Calculated properties

GaInCu2S4 (I-42m) was studied in r²SCAN+D3(BJ)-ATM, where its m_e* equals 0.13 m0.